Simulation summary

compound	case	functional	nearest surface Ru distance from adsorbate C [Å]	nearest surface Ru distance from adsorbate H [Å]	r(C–H) within the adsorbate [Å]	longest intra-adsorbate C-C bond length [Å]
Hdmpd adsorbed on Ru(10-11)	Hdmpd: 2,4-dimethyl-1,3-pentadiene	rev-vdW-DF2	2.18	1.98	1.15	1.52